Si3CGe2 (P3m1), Sn substituting for Ge (site 1 of 2), 1 in 8 by PBEsol -> substitution energy E_sub 1.05 eV
L12 TiPd3 (Pm-3m, no. 221), Sc substituting for Ti, substitution level 1/8 by r²SCAN -> substitution energy E_sub -1.34 eV
TlInBr3 (R3, no. 146), Al substituting for Tl (site 1 of 2), substitution level 1/6 by HSE06 -> substitution energy E_sub 1.70 eV
LiCl (F-43m), Cd substituting for Li, 1 in 27 by r2SCAN+rVV10 -> substitution energy E_sub 3.88 eV